First-principles data

Within DSH, davemaoite (CaSiO3) (Pm-3m) (under uniaxial strain of -1% in the [001] direction) is found to have a calculated VBM–CBM gap of 7.4 eV.